Mo₂V in C2/m
functional: PBEsol
remark: without LO-TO splitting
maximum zone-center phonon frequency (no LO-TO splitting): 283 cm^-1

CdI2-type titanium ditelluride
functional: rev-vdW-DF2
remark: without LO-TO splitting
maximum zone-center phonon frequency (no LO-TO splitting): 268 cm^-1

KRbTe in P4/nmm
functional: SevenNet-0 (machine-learned potential)
remark: without LO-TO splitting
maximum zone-center phonon frequency (no LO-TO splitting): 116 cm^-1

AlGa₂InAs₄ in I4̄
functional: r2SCAN
remark: without LO-TO splitting
maximum zone-center phonon frequency (no LO-TO splitting): 344 cm^-1

AlZn₂MgCa in I4̄m2
functional: SOGGA
remark: without LO-TO splitting
maximum zone-center phonon frequency (no LO-TO splitting): 282 cm^-1

AlNi₂Pd in P4/mmm, -1% uniaxial strain along [001]
functional: r2SCAN
remark: without LO-TO splitting
maximum zone-center phonon frequency (no LO-TO splitting): 306 cm^-1

Al₂Ga₃As₄Sb in R3m
functional: PET-OMat-S+D3(BJ) (machine-learned potential)
remark: without LO-TO splitting
maximum zone-center phonon frequency (no LO-TO splitting): 368 cm^-1

Zn₃Cd₃SeTe₅ in P3m1, at 2 GPa
functional: PBEsol
remark: without LO-TO splitting
maximum zone-center phonon frequency (no LO-TO splitting): 226 cm^-1